Computed values

hexagonal Y<sub>2</sub>O<sub>3</sub> (space group P-3m1), point defect H<sub>O</sub> (6-fold site), 3.7% H substitution by r²SCAN → calculated widest band gap in the vicinity of the Fermi level 4.494 eV, calculated ε(lowest unoccupied) − ε(highest occupied) 0.000 eV; vs experiment: undoped Y2O3 (Ia-3): band gap = 5.7 eV
Ti2C (space group P-3m1), neutral C interstitial, 27-atom cell, Ti-rich by HSE06 (remark: doubtful: it includes the strain energy of another functional's geometry) → defect formation energy 0.32 eV
PtPd<sub>9</sub>Au<sub>2</sub> (space group P4/mmm) by r2SCAN+rVV10+SOC → mean density of states in a window of roughly ±0.4 eV centred on E<sub>F</sub> 1.382 states/eV per atom
AgInSiSe<sub>4</sub> (space group I-4), point defect Zn<sub>In</sub>, 1 in every 5 substituted by HSE06 → calculated widest band gap in the vicinity of the Fermi level 2.293 eV, calculated ε(lowest unoccupied) − ε(highest occupied) 0.000 eV
Ta2Co (space group I4/mcm), As substituting for Co, 1 in 8 by HSE06 → substitutional energy -1.99 eV
Zr<sub>2</sub>Pt<sub>2</sub>Ga (010) surface (space group C2/c), slab thickness = 8.4 Å by r2SCAN+SOC → work function Φ 3.74 eV
YPd<sub>2</sub>Al (space group P6<sub>3</sub>/mmc), neutral point defect Al<sub>Y</sub>, 32-atom supercell, referenced to the pure elements by LAK (remark: doubtful: it includes the strain energy of another functional's geometry) → defect formation energy 1.25 eV
Pb2AlBiO6 (space group Fm-3m) by PBEsol → highest Gamma-point phonon wavenumber of the calculated cell 718.2 cm-1